Computed values

[transition-state theory on r2SCAN+rVV10] clean copper (111) surface, bis(cyclopentadienyl)dimethylhafnium adsorbed on a full inhibitor layer of butanethiol (bound by BuSH → C4H9S* + ½ H2; 6.1 per nm²), less one molecule per cell,, supercell area 1.48 nm², p_gas = 10 Pa (remark: not checked against measurements; with estimated vibrations): log10 of the equilibrium fractional coverage by the intact molecule, ignoring reactions (250 °C) = -8.7
[transition-state theory on r2SCAN+rVV10] clean tungsten (110) surface, tetrakis(dimethylamido)hafnium adsorbed on a full inhibitor layer of benzoic acid (bound by PhCOOH → C7H5O2* + ½ H2; 2.0 per nm²), less one molecule per cell,, A = 1.48 nm² per cell (remark: not checked against measurements; with estimated vibrations): Arrhenius activation energy of molecular desorption (250 °C) = 2.37 eV, log10 of the prefactor of molecular desorption in s⁻¹ (250 °C) = 23.7, log10 of the rate constant of molecular desorption in s⁻¹ (150 °C) = -4.6, log10 of the rate constant of molecular desorption in s⁻¹ (250 °C) = 0.8, log10 of the rate constant of molecular desorption in s⁻¹ (350 °C) = 4.5
[transition-state theory on rev-vdW-DF2//r2SCAN+rVV10] a-HfO2 slab with 6.7 surface OH per nm², reaction Hf(NO3)4 → Hf(NO3)3* + NO3* at a full inhibitor layer of aniline (bound by aniline + OH* → C6H6N* + H2O; 4.2 per nm²), less one molecule per cell,, supercell area 1.19 nm², p_gas = 10 Pa (remark: not checked against measurements; from a constrained structure, not a true saddle; one patch of a glass that a learned potential made; with estimated vibrations): log10 of the rate constant of the reaction from the adsorbed state in s⁻¹ (250 °C) = 3.1
[transition-state theory on rev-vdW-DF2//r2SCAN+rVV10] bare Ru(0001), tetrakis(dimethylamido)hafnium adsorbed on a full inhibitor layer of butyltrihydroxysilane (bound by Si(nBu)(OH)3 → SiC4H11O3* + ½ H2; 5.1 per nm²), less one molecule per cell,, 1.57 nm² cell, gas at 10 Pa (remark: not checked against measurements; the reference layer relaxed to a lower form; with estimated vibrations): log10 of the equilibrium fractional coverage by the intact molecule, ignoring reactions (250 °C) = -11.0
[transition-state theory on rev-vdW-DF2//r2SCAN+rVV10] TiN (100), bare, tricarbonyl(trimethylenemethane)ruthenium adsorbed on a full inhibitor layer of methanesulfonic acid (bound by MeSO3H → CH3SO3* + ½ H2; 5.6 per nm²), less one molecule per cell,, supercell area 1.78 nm², p_gas = 10 Pa (remark: not checked against measurements; its electronic state is in doubt; with estimated vibrations): log10 of the equilibrium fractional coverage by the intact molecule, ignoring reactions (250 °C) = -8.1
[transition-state theory on HSE06-D3(BJ)//r2SCAN+rVV10] α-cristobalite SiO2(101) with 4.9 Cl per nm², reaction Cl* + Hf(NEtMe)4 → NEtMe* + HfCl(NEtMe)3 (Hf(NEtMe)4 = tetrakis(ethylmethylamido)hafnium), 1.63 nm² cell, gas at 10 Pa (remark: r2SCAN+rVV10 missed its lab check on sticking probabilities; a lower path may exist): log10 of the net rate per site in s⁻¹, ignoring competing reactions (150 °C) = -8.1, log10 of the net rate per site in s⁻¹, ignoring competing reactions (250 °C) = -7.4, log10 of the net rate per site in s⁻¹, ignoring competing reactions (350 °C) = -6.9, log10 of the net rate per site in s⁻¹, ignoring competing reactions (450 °C) = -6.6